Calculated properties

With DFT (LDA), we obtain for VPd$_6$Au$_2$ (space group #12) a calculated bandgap energy of 0.00 eV.
With optB88-vdW, we obtain for CrGaSe$_3$ (space group #36) a calculated bandgap energy of 0.54 eV.